Formula	Symmetry	System	Theory	Remark	Result
cubic HfC (hafnium carbide)	Fm$\bar{3}$m, cubic	osmium impurity atoms dissolved, rich limits set by the pure elements or spontaneous vacancies, ignoring other compounds	PBEsol on r2SCAN geometries	the same calculation in r2SCAN missed its lab check; this route is in doubt	equilibrium activation energy Q for diffusion via Hf vacancies in the Hf-rich limit, measured from its lowest-energy site 12.38 eV; equilibrium E$_a$ for Hf-vacancy-assisted diffusion from the ground-state site, C-rich 11.17 eV
hexagonal HfB$_2$ (hafnium diboride)	P6/mmm, hexagonal	bismuth impurity atoms dissolved, rich limits set by the pure elements or spontaneous vacancies, ignoring other compounds	optB86b-vdW on r2SCAN geometries	the same calculation in r2SCAN missed its lab check; may not be converged with the cell's size; this route is in doubt	equilibrium activation energy Q for diffusion via Hf vacancies in the Hf-rich limit, measured from its lowest-energy site 10.10 eV; equilibrium E$_a$ for Hf-vacancy-assisted diffusion from the ground-state site, B-rich 6.97 eV
cubic HfN (hafnium nitride)	Fm$\bar{3}$m, cubic	niobium impurity atoms dissolved, rich limits set by the pure elements or spontaneous vacancies, ignoring other compounds	optB86b-vdW on r2SCAN geometries	the same calculation in r2SCAN missed its lab check	equilibrium activation energy Q for diffusion via Hf vacancies in the Hf-rich limit, measured from its lowest-energy site 6.22 eV; equilibrium E$_a$ for Hf-vacancy-assisted diffusion from the ground-state site, N-rich 4.56 eV